DFT results

Task: estimate the r²SCAN with semicore states result for an In atom (bonded to 6 O at 2.12 to 2.39 Å) in a-In-Zn-O (cation ratio In:Zn = 2:1) (sample 1, generated by quenching, no defect introduced) (remark: such values missed their lab check, which had only other elements; a learned potential made the glass).
Answer: ¹¹⁵In nuclear quadrupole coupling constant (C_Q) -171 MHz